Calculated properties

ligand dissociation step Rh(acac)(CO)₂(ad) → acac(ad) + Rh(CO)₂(ad) on the (100) facet of Rh, acac: acetylacetonate by harmonic transition-state theory on r2SCAN+rVV10//rev-vdW-DF2 (remark: the same calculation in rev-vdW-DF2 missed its lab check on barriers) → log10 of the forward rate coefficient in s⁻¹ at 200 °C 2.3, log10 of the forward rate coefficient in s⁻¹ at 300 °C 4.4, log10 of the forward rate coefficient in s⁻¹ at 400 °C 5.8, lg(k_rev/s⁻¹) at 300 °C, site-normalised, unit coverages 5.4, log10 of the reactive sticking coefficient at 300 °C 0.0